Computed values

Electron transport in double perovskite Sr₂InNbO₆ (space group P2₁/c) was studied in r2SCAN + SOC, where its highest power factor over relaxation time (300 K) equals 10 ×10¹⁰ W/(m K² s), its highest power factor over relaxation time (600 K) equals 17 ×10¹⁰ W/(m K² s) and its highest power factor over relaxation time (900 K) equals 18 ×10¹⁰ W/(m K² s).

Free holes in tetragonal Sr₄Zr₃O₁₀ (space group I4/mmm) was studied in HSE06 + SOC, where its Seebeck coefficient at 300 K (doping 1e+18 per cm³) equals 620 μV/K, its Seebeck coefficient at 300 K (doping 1e+19 per cm³) equals 423 μV/K, its Seebeck coefficient at 300 K (doping 1e+20 per cm³) equals 240 μV/K and its Seebeck coefficient at 300 K (doping 1e+21 per cm³) equals 122 μV/K.

InTaO4 (space group Pnc2) (at 600 K) was studied in r2SCAN, where its lattice thermal conductivity equals 5.2 W/(m K), its isotopically pure lattice thermal conductivity equals 5.2 W/(m K), its lattice thermal conductivity in 100 nm grains equals 3.8 W/(m K), its lattice thermal diffusivity equals 1.6 mm²/s, its isochoric heat capacity equals 3.16 MJ/(m³ K) and its heat capacity weighted anharmonic linewidth percent of frequency equals 3.5.

fluorite-type BaCl₂ was studied in r2SCAN and r2SCAN+rVV10, where its highest polar longitudinal frequency equals 210 cm-1.